Calculated properties

Ca₂Pt₂In (space group C2/c) / DFT (r2SCAN) / average distance d_avg from Pt to the 10 nearest atoms 2.993 Å